{"compound": "*MoOBr4 → *MoOBr3 + *Br over Mo(321)", "method": "r2SCAN+rVV10//rev-vdW-DF2", "remark": "the same calculation in rev-vdW-DF2 missed its lab check", "Ea from the adsorbed reactant [eV]": 0.03, "TS energy vs. gas-phase reactant [eV]": -7.32}
{"compound": "dissociation step CH3NC(CH3)(O)NCH3(ad) → MeC(NMe)2(ad) + O(ad) on Ru(0001)", "system": "Me-amd: N,N'-dimethylacetamidinate", "method": "optB88-vdW//rev-vdW-DF2", "remark": "the same calculation in rev-vdW-DF2 missed its lab check", "Ea from the adsorbed reactant [eV]": 0.38}
{"compound": "Cl transfer from adsorbed SiCl2F to the Ni/Si-terminated NiSi(010) surface (unit cell with b < a < c) to give SiClF* and Cl*", "method": "optB88-vdW//rev-vdW-DF2", "remark": "the same calculation in rev-vdW-DF2 missed its lab check", "Ea from the adsorbed reactant [eV]": 0.12}
{"compound": "cyclo[C(CHCH3)CHCHCHCH]* -> cyclo[C(CCH3)CHCHCHCH]* + H* on Si-terminated CoSi2(111)", "method": "rev-vdW-DF2", "remark": "this method missed its lab check", "Ea from the adsorbed reactant [eV]": 0.79, "TS energy vs. gas-phase reactant [eV]": -0.88}
{"compound": "reaction Mo(OH)* → Mo* + OH* on Si-terminated hexagonal MoSi2(10-11)", "method": "RPBE//rev-vdW-DF2", "remark": "the saddle has no imaginary mode on a rigid slab", "Ea from the adsorbed reactant [eV]": 1.03}
{"compound": "dissociation of adsorbed SiHCH3 into SiCH3* and H* on Si-terminated t-WSi2(112) (tetragonal)", "method": "r2SCAN+rVV10//rev-vdW-DF2", "remark": "the same calculation in rev-vdW-DF2 missed its lab check; the barrier may be too low, as DFT didn't follow the whole path", "Ea from the adsorbed reactant [eV]": 0.58}
{"compound": "the reaction Ru(acac)* → Ru* + acac* on Ru/Si-terminated CsCl-type RuSi(110)", "system": "acac: acetylacetonate", "method": "r2SCAN+rVV10//rev-vdW-DF2", "remark": "the same calculation in rev-vdW-DF2 missed its lab check", "Ea from the adsorbed reactant [eV]": 1.03}
{"compound": "*H2O → *OH + *H over Ir(111)", "method": "RPBE//rev-vdW-DF2", "Ea from the adsorbed reactant [eV]": 0.87, "TS energy vs. gas-phase reactant [eV]": 0.79}
{"compound": "SiH2N(CH3)2* → N(CH3)2* + SiH2* on Si-terminated C54-TiSi2(111)", "method": "optB88-vdW//rev-vdW-DF2", "remark": "the same calculation in rev-vdW-DF2 missed its lab check", "Ea from the adsorbed reactant [eV]": 0.69}
{"compound": "the reaction CH3C(CH)O* → CH3C(C)O* + H* on Co(0001)", "method": "r2SCAN+rVV10//rev-vdW-DF2", "remark": "the same calculation in rev-vdW-DF2 missed its lab check", "Ea from the adsorbed reactant [eV]": 1.18}
{"compound": "reaction RhCp(CO)* → Rh(Cp)* + CO* on Rh(211)", "method": "rev-vdW-DF2", "remark": "this method missed its lab check", "Ea from the adsorbed reactant [eV]": 0.36}
{"compound": "the reaction CH2CCHCCH* → CHCCHCCH* + H* on Si-terminated PtSi(011) (axes b < a < c)", "method": "RPBE//rev-vdW-DF2", "Ea from the adsorbed reactant [eV]": 1.74, "TS energy vs. gas-phase reactant [eV]": -0.71}
{"compound": "the reaction HCHO* → HCO* + H* on W(110)", "method": "RPBE//rev-vdW-DF2", "Ea from the adsorbed reactant [eV]": 0.35, "TS energy vs. gas-phase reactant [eV]": -1.32}
{"compound": "MoO2(NH2)* → MoO2(NH)* + H* on the Mo/N-terminated β-Mo2N(001) surface", "method": "optB88-vdW//rev-vdW-DF2", "remark": "the same calculation in rev-vdW-DF2 missed its lab check", "Ea from the adsorbed reactant [eV]": 1.35}
{"compound": "the reaction CH2CH* → CH2C* + H* on Al-terminated θ-CuAl2(001)", "method": "RPBE//rev-vdW-DF2", "Ea from the adsorbed reactant [eV]": 1.26}
{"compound": "SiI3N(C(CH3)(NCH3))(CH3)* → SiI2N(C(CH3)(NCH3))(CH3)* + I* on the Ni-terminated δ-Ni2Si(100) surface (b < a < c)", "method": "r2SCAN+rVV10//rev-vdW-DF2", "remark": "the same calculation in rev-vdW-DF2 missed its lab check; a lower, chelated state may have been missed", "Ea from the adsorbed reactant [eV]": 0.22}